DFT results

PBE0-D3(BJ)//ωB97X-D3(BJ) run on the reactant complex of the gas-phase protolysis Al(CH3CH(CH3)O)(CH3)2 + CH3OH → Al(CH3CH(CH3)O)(CH3O)(CH3) + CH4, singlet (remark: not checked against measurements) finished: ΔH(298 K) relative to separated reactants = -81.2 kJ/mol
transition-state theory with Eckart tunneling on ωB97M-V//ωB97X-D3(BJ) run on gas-phase metathesis reaction Mo(N(CH₃)₂)4 + Al(CH₃)₃ ⟶ Mo(N(CH₃)₂)3(CH₃) + Al(N(CH₃)₂)(CH₃)₂ (remark: not checked against measurements; overstated, as the saddle lies below the reactants) finished: log10(k_∞/cm³ molecule⁻¹ s⁻¹) at 100 °C = -15.3, log10(k_∞/cm³ molecule⁻¹ s⁻¹) at 200 °C = -15.2, log10(k_∞/cm³ molecule⁻¹ s⁻¹) at 300 °C = -15.1, log10(k_∞/cm³ molecule⁻¹ s⁻¹) at 400 °C = -14.9
harmonic transition-state theory on RPBE//rev-vdW-DF2 run on reaction Hf(NH2)CpCl2* → Hf(NH2)Cl2* + (Cp)* on Hf/N-terminated HfN(100) (remark: close to its periodic image, so may depend on the cell's size) finished: log10 of the forward rate coefficient in s⁻¹ at 200 °C = 3.4, log10 of the forward rate coefficient in s⁻¹ at 300 °C = 5.2, log10 of the forward rate coefficient in s⁻¹ at 400 °C = 6.6, log10 of the reverse rate constant in s⁻¹ at 300 °C, per site at unit coverages = 8.4
r2SCAN ΔSCF run on monoclinic ZrO2 (P21/c), Ga on Zr's site next to interstitial F, charge 0, on the O site with 3 Zr at 2.05 to 2.16 Å, atom: O with 1 Ga at 2.00 Å and 3 Zr at 2.23 to 2.36 Å, 2.0 Å from the defect (remark: such values missed their lab check) finished: O 1s BE shift referenced to the same crystallographic site in the pristine host = 0.10 eV, O 1s binding energy minus its site-averaged value in the defect-free lattice = 0.32 eV, O 1s BE shift due to initial-state effects, relative to the same lattice site in the pristine bulk = 0.18 eV, screening contribution to the O 1s binding-energy shift with respect to the corresponding site in the pristine crystal = -0.08 eV
r2SCAN meta-GGA run on diamond cubic elemental silicon (Fd3̄m, cubic), defect pair of substitutional Sb and a Si self-interstitial, magnetic moment 0 μB in charge state +1 and 1 μB in charge state 0, metastable configuration in charge states +1 and 0 finished: configuration-coordinate difference ΔQ between the q = +1 and q = 0 equilibrium geometries = 1.19 amu^½ Å, max. atomic displacement, +1/0 = 0.10 Å
RPBE//rev-vdW-DF2 run on CH₃CH₂OH* → CH₂CH₂OH* + H*, Ir(111), 2.5 Me-amd nm⁻² precoverage, 1.61 nm² cell, Me-amd: N,N'-dimethylacetamidinate finished: forward barrier E_a,fwd, referenced to the adsorbed reactant = 1.45 eV, reverse barrier height, E_b,rev, from products at infinite separation on the surface = 0.52 eV
rev-vdW-DF2 with spin-orbit coupling run on a bilayer of GaSe-type Ga2SSe (Se-Ga-Ga-S from the bottom) on GaSe-type Ga2SSe (S-Ga-Ga-Se from the bottom) in AbbA BccB stacking, sites lettered from the bottom, anions in capitals (remark: not checked against measurements) finished: valence-band maximum (VBM) energy referenced to the upper vacuum level, at a fraction 0.17 of the path from Γ to K = -6.021 eV, proportion of the valence-band-edge state localised in layer 1 from the bottom = 47 %, proportion of the valence-band-edge state localised in layer 2 from the bottom = 53 %, vacuum-aligned CBM at the Gamma point (top-side vacuum reference) = -4.418 eV, layer 1 contribution to the CBM (layers counted from the bottom) = 51 %, layer 2 contribution to the CBM (layers counted from the bottom) = 49 %
r2SCAN meta-GGA run on Al₃YN₄ (Cm, monoclinic), Li interstitial, alloy with an ordered atomic arrangement finished: shortest Li–N bond length, q = +1 = 2.07 Å
harmonic transition-state theory on optB88-vdW//rev-vdW-DF2 run on the reaction SiHCl3* → SiCl3* + H* on Si-terminated TaSi2(10-12) precovered with 15.7 F per nm², 1.53 nm² cell (remark: the same calculation in rev-vdW-DF2 missed its lab check on clean surfaces' barriers; the surface itself rearranges; the layer rearranges into a lower form than its reference; the layer has a lower arrangement that the search missed; counts from the reactant's rearranged layer; the top may be too high, as its layer is in a higher form than the reactant's; the search may have missed a lower arrangement of the layer; may include a further rebuilding of the surface; may be too fast, as any rise to the separated fragments isn't counted) finished: log10 of the forward rate coefficient in s⁻¹ at 200 °C = -8.2, log10 of the forward rate coefficient in s⁻¹ at 300 °C = -4.6, log10 of the forward rate coefficient in s⁻¹ at 400 °C = -2.1
HISS run on β-gallia, As-on-Ga substitution, at the Ga site with 4 O neighbors (average distance 1.84 Å), spin moment 0 μB in the +2 charge state and 1 μB in the +1 charge state (remark: one charge is never the lowest (negative U); the host also self-traps holes; from an extrapolated curve; such barriers missed their lab check, and real ones can be far lower) finished: hole capture barrier from Marcus theory (initial charge state +1) = 0.45 eV
r2SCAN on r2SCAN+rVV10 geometries run on hydroxylated α-cristobalite SiO₂(101) (single silanols, 4.9 OH/nm²), C atom (in C2H4Al; bonded to 2 H, C and Al; one of 2 alike) of the adsorbed product of the step O-AlEt2* → O-Al(CH2CH2)* + C2H6 (earlier: AlEt3 monomer binds at O-H and loses Et as C2H6), surface coverage 0.61 nm⁻² (remark: the product may have lower forms) finished: Bader effective charge of carbon in the ground state = -0.64 e, Q_Bader of C (final state, incl. core-hole charge) = -1.28 e, change in adsorbate Bader electron population from the ground state to the core-hole state (overestimates electron transfer) = 0.14, initial-state ΔBE(C 1s) range across like atoms (max − min) = 0.20 eV
rev-vdW-DF2 run on inward transport of atomic phosphorus at the silicon-terminated (111) facet of TiSi₂ in the C54 structure, axes a < b < c, 1.5 P atoms/nm², from the most stable surface site to the most stable site at most 2.15 Å below the surface (remark: not checked against measurements; the clean surface is partly reconstructed; the saddle leads to a state with a displaced host atom) finished: overall activation energy (no ZPE) = 2.81 eV, ZPE(TS) − ZPE(IS) = 0 eV
r2SCAN+rVV10 run on (101̄0) face of GaN with one F adsorbed on each topmost Ga site and one H on each topmost N site, etch step *NH + HI(g) → I (on 1 Ga) + *NH-H (HI splitting its H-I bond), lateral cell size: 0.99 nm² finished: calculated HOMO–LUMO gap of the thin slab before the step, including surface states = 2.89 eV, calculated E_g of the thin slab at the TS, surface states included = 2.08 eV, calculated energy gap E_g of the thin slab with its surface states after reaction, before product desorption = 2.50 eV
r2SCAN with HSE06 band edges run on ScAl7N8 (Cm), interstitial Pt, an ordered alloy, in the growth that favours it most, with chemical potentials relative to the elements of -0.39 eV for Pt (remark: a lower state may be missing; not converged with the cell's size; the host itself is unstable; the chemical potentials are unsure; not checked against measurements) finished: defect formation energy at the valence band maximum (q = +1) = 4.16 eV, defect formation energy at the valence band maximum (q = 0) = 5.70 eV, defect formation energy at the valence band maximum (q = -1) = 10.76 eV, defect formation energy at the valence band maximum (q = -2) = 15.77 eV, defect formation energy at the valence band maximum (q = -3) = 21.43 eV, defect formation energy with E_F halfway between the VBM and CBM = 5.70 eV
HSE06 hybrid DFT run on HfSiO4 (I41/amd), Al on Si's site next to P on Si's site, in its lowest form at each charge (remark: the supercell may bias an open shell's anisotropy; not checked against measurements) finished: dE_f/dε_∥ ((001) biaxial strain, tension positive, charge state +1, E_F = E_VBM) = -52 meV/%, strain derivative of the defect formation energy for uniaxial stress along [100] (tensile strain positive), charge state +1, E_F at the VBM, minimum over defect orientations = -58 meV/%, strain coefficient of the formation energy (tension positive) for uniaxial loading along [100] with free lateral relaxation, most positive over orientations, charge +1, Fermi level at E_V = 9 meV/%
r2SCAN+rVV10 on rescaled rev-vdW-DF2 geometries run on In in place of one N atom in the top plane of the N-terminated ε-TaN(10-11) surface, In relaxes off the site (remark: the same calculation in rev-vdW-DF2 missed its lab check on pure metals; metastable, as the impurity lies lower away from the site) finished: substitutional formation energy of In on the N site, referenced to InH₃(g) − 3/2 H₂ for In and NH₃(g) − 3/2 H₂ for N = -0.17 eV
r2SCAN+rVV10 run on adsorbate-free Rh(111), band of the symmetric Rh-F stretch of F bonded to three Rh (one mode per cell) at the reacting site before the step F* + BF2* → BF3 (earlier: BF3 dissociates at its bond to F), slab model with a cell area of 1.0 nm² finished: ⟨d⟩ of the stretching bonds = 2.213 Å, Cartesian harmonic force constant k coupling the two atoms along their bond = 2.9 eV/Å²
HSE06 on r2SCAN+rVV10 geometries run on HfO₂:(La,Nb) in the polar Pca2₁ phase, on 6.25% and 6.25% of cation sites respectively, (001)-oriented film at +2% biaxial strain, single Hf₂₈La₂Nb₂O₆₄ special quasirandom structure, lowest unconstrained polarization-switching path found for 32 formula units finished: calculated E_g (at the transition state) = 4.72 eV
HSE06 hybrid DFT run on an O vacancy with added H near the interface of amorphous Al2O3 on amorphous SiO2, 1.7 Å into the amorphous SiO2 from interface 1 (remark: one site in one model; this method missed its lab check) finished: (+1/-1) charge transition level above the VBM of amorphous Al₂O₃ = 4.90 eV
RPBE//rev-vdW-DF2 run on HCO adsorbed on Ru(10-15) precovered with 1.8 PhEt per nm², 1.69 nm² cell, PhEt: ethylbenzene (remark: the same calculation in rev-vdW-DF2 missed its lab check on clean surfaces) finished: E_form (ref. CH₄(g), H₂O(g), H₂(g)) = 1.42 eV
r2SCAN meta-GGA run on boron monoarsenide (F4̄3m, cubic), shear plane (001), shear direction [110], remaining stresses zero (remark: on a coarse k-mesh that may miss the band edges) finished: bandgap at the r2SCAN peak stress = 0.00 eV
HSE06 hybrid DFT run on 2H-aluminium nitride, defect pair of a Li-on-Al substitution and a Ti-on-Al substitution, charge 0, spin 1/2, about Cs symmetry, nucleus: Al with 4 N at 1.87 to 1.91 Å, 1.89 Å from the atom with the most spin, mean of 2 alike finished: ²⁷Al nuclear quadrupole coupling constant (NQCC) = 5.39 MHz, asymmetry parameter of the electric-field-gradient (EFG) tensor = 0.41, integrated spin magnetization in the atom's Voronoi volume = -0.003 electrons, s-orbital spin population in the atom's PAW sphere = -0.003 electrons, p-projected spin magnetization within the atom's PAW sphere = -0.005 electrons, d-orbital spin population in the atom's PAW sphere = 0.003 electrons
RPBE ΔSCF on r2SCAN+rVV10 geometries run on adsorbate-free Mo(110), surface Mo atom (bonded to 10 Mo, and to Zn and C of the adsorbate; 0.1 Å above the adsorbate-free surface's top heavy atom) beside intact adsorbed ZnMe2, surface coverage 0.89 nm⁻² (remark: its lab check passed, but had no case like this; at best metastable, as a reacted form is lower) finished: Mo 3d5/2 core-level binding energy relative to E_F (calibrated against one experimental peak) = 227.74 eV, Mo 3d5/2 binding energy shift relative to the substrate peak = -0.16 eV
HSE06 hybrid DFT run on nitrided SiO2 on the polar faces of 4H-SiC, C atom (bonded to 1 H at 1.09 Å and 3 Si at 1.87 to 1.88 Å; bonded to the added H; 3.4 Å into the 4H-SiC from the interface at the C face (000-1) of 4H-SiC) at interstitial H (charge +1; 2.3 Å into the 4H-SiC from the interface at the C face (000-1) of 4H-SiC) in a stack (remark: one small model of the interface) finished: C IAO charge (ground state) = -0.95 e